First-principles data

Within r²SCAN+U, CuRuTaO6 (Pc) is found to have a mean atoms-in-molecules (AIM) charge on Cu of 1.33 e, a mean atoms-in-molecules (AIM) charge on Ru of 2.19 e, a mean atoms-in-molecules (AIM) charge on Ta of 3.03 e and a mean atoms-in-molecules (AIM) charge on O of -1.09 e.
Within r²SCAN, NaV3O6(SO4)2 (R32, no. 155) is found to have a distance between the nearest sulfur and oxygen atoms of 1.42 Å, a distance between the nearest vanadium and oxygen atoms of 1.64 Å and a distance between the nearest sodium and oxygen atoms of 2.82 Å.
V2Au (C2/m, no. 12) was studied in r²SCAN, where its vanadium 3d density of states at the Fermi energy per eV per vanadium atom equals 0.98 and its gold 5d density of states at the Fermi energy per eV per gold atom equals 0.15.
Within r²SCAN, TiNi3Pt4 (I4/mmm, no. 139) is found to have a density of states at the Fermi level of 0.96 per eV per atom.
Y2ScP2 (P4/mbm) was studied in r²SCAN, where its resistivity–mean free path product along the worst axis equals 21.1 ×10⁻¹⁶ Ω m².
Within r²SCAN, VPd3 (P63/mmc, no. 194) is found to have a σ_abs/V for a small spherical nanoparticle in water at λ = 400–700 nm of 11 μm²/μm³ and a σ_abs/V for a small spherical nanoparticle in water at λ = 700–1350 nm of 3.8 μm²/μm³.
BaAuBi2 (Cmcm) was studied in r²SCAN+rVV10, where its resistivity–mean free path product along the worst axis equals 92.3 ×10⁻¹⁶ Ω m².
Sr2Au3Sn5 (Ibam, no. 72) was studied in r²SCAN, where its resistivity–mean free path product along the worst axis equals 36.3 ×10⁻¹⁶ Ω m².
HoPSe4 (P-1, no. 2) was studied in r²SCAN+rVV10, where its distance between the nearest phosphorus and selenium atoms equals 2.16 Å and its distance between the nearest holmium and selenium atoms equals 2.82 Å.
Cs2PaI2Cl4 (I4/mmm, no. 139) was studied in r²SCAN+rVV10, where its site-projected magnetic moment of Pa equals 0.92 Bohr magnetons.
Within r²SCAN + SOC, CsAgB2Br8 (P-3) is found to have a valence-band spin splitting of 0.00 meV, an α (VB spin splitting) of 0.00 eV Å, a spin splitting of the conduction band of 0.00 meV and a conduction-band spin-splitting coefficient α of 0.00 eV Å.
LiInSnCl6 (P-31c, no. 163) was studied in HSE06, where its calculated smallest valence-to-conduction band separation at the same k-point equals 3.41 eV, its calculated band gap with SOC equals 3.25 eV and its calculated lowest direct bandgap including spin-orbit interaction equals 3.34 eV.
Ti3Co20B6 (Fm-3m) was studied in r²SCAN, where its V/N equals 10 Å³/atom.
Ca6Zn5Sn (Immm) was studied in r²SCAN, where its Drude plasma frequency equals 4.58 eV, its rms Fermi velocity ⟨v_F²⟩^(1/2) equals 6.19 ×10⁵ m/s, its ρ·λ equals 15.6 ×10⁻¹⁶ Ω m², its minimum unscreened plasma frequency equals 3.66 eV, its ħω_p (max) equals 5.13 eV and its ρ × λ (best axis) equals 13.2 ×10⁻¹⁶ Ω m².
Within r²SCAN, Fe6Ge2N (P4/mmm, no. 123) is found to have a mean atoms-in-molecules (AIM) charge on Fe of 0.41 e, a mean atoms-in-molecules (AIM) charge on Ge of -0.47 e and a mean atoms-in-molecules (AIM) charge on N of -1.51 e.
Within r²SCAN+rVV10, K2CdSnCl6 (R3, no. 146) is found to have an enthalpy of formation of -1.7 eV/atom.
disodium tetrahydrogen orthotellurate (C2/c, no. 15) was studied in r²SCAN+rVV10, where its mean atoms-in-molecules (AIM) charge on Na equals 0.89 e, its mean atoms-in-molecules (AIM) charge on H equals 0.63 e, its mean atoms-in-molecules (AIM) charge on Te equals 3.40 e and its mean atoms-in-molecules (AIM) charge on O equals -1.28 e.
Ta2NbSb (Ama2, no. 40) was studied in r²SCAN, where its elastic modulus c44 equals 129 GPa, its elastic modulus c55 equals 72.3 GPa and its elastic modulus c66 equals 72.2 GPa.
Within r²SCAN, Ba12IrAg6 (R-3, no. 148) is found to have a barium 5d density of states at the Fermi energy per eV per barium atom of 0.75, an iridium 5d density of states at the Fermi energy per eV per iridium atom of 0.073 and a silver 4d density of states at the Fermi energy per eV per silver atom of 0.016.
K2CoBr4 (P21/m, no. 11) was studied in r²SCAN+U+rVV10, where its net magnetization equals 0.0 Bohr magnetons per atom.
Within r²SCAN, gallium antimonate (Cmmm, no. 65) is found to have a mean Bader atomic volume of gallium of 7.0 Å³, a mean Bader atomic volume of antimony of 8.9 Å³ and a mean Bader atomic volume of oxygen of 12.2 Å³.
Ca2LaCu2GaO7 (Ima2, no. 46) was studied in r²SCAN+U, where its net magnetization equals 0.0 Bohr magnetons per atom.
Within r²SCAN, SrPdInGa (R3m) is found to have a strontium 4d density of states at the Fermi energy per eV per strontium atom of 0.54, a palladium 4d density of states at the Fermi energy per eV per palladium atom of 0.28, an indium 5s density of states at the Fermi energy per eV per indium atom of 0.049, an indium 5p density of states at the Fermi energy per eV per indium atom of 0.52, a gallium 4s density of states at the Fermi energy per eV per gallium atom of 0.079 and a gallium 4p density of states at the Fermi energy per eV per gallium atom of 0.58.
Sr2Pd4Ge3Sb (P-4m2, no. 115) was studied in r²SCAN, where its bulk modulus B0 equals 90 GPa.
AgAu5Zn (P4/mmm, no. 123) was studied in r²SCAN, where its modulus of rigidity (G) equals 17.0 GPa, its elastic modulus equals 48.8 GPa, its Poisson's ratio σ equals 0.43, its theoretical density equals 15.4 g/cm³, its bulk modulus −V(∂P/∂V) equals 123 GPa and its universal anisotropy equals 1.7.
Within r²SCAN, Mn3Rh4Sb (I4/mmm, no. 139) is found to have an interband ε2 averaged over 800–2500 nm of 32.
Within r²SCAN, Rb3AlF7 (P4/mbm, no. 127) is found to have a net magnetization of 0.1 Bohr magnetons per atom.
Within r²SCAN + SOC, C38H32As2 (C2, no. 5) is found to have a valence-band spin splitting of 0.00 meV and a spin splitting of the conduction band of 0.00 meV.
Within r²SCAN+U, Pb2NiTeO6 (Fm-3m, no. 225) is found to have a separation of the two highest valence bands in the VBM spin channel of 0.00 eV.
A15 Mo3Ir was studied in r²SCAN, where its V/N equals 15 Å³/atom.
Within r²SCAN, Mg2Pd3Al2 (R-3m, no. 166) is found to have a mean atoms-in-molecules (AIM) charge on Mg of 1.58 e, a mean atoms-in-molecules (AIM) charge on Pd of -2.07 e and a mean atoms-in-molecules (AIM) charge on Al of 1.52 e.
Within r²SCAN, Sc6RuRh (I4/mmm, no. 139) is found to have a net magnetization of 0.4 Bohr magnetons per atom.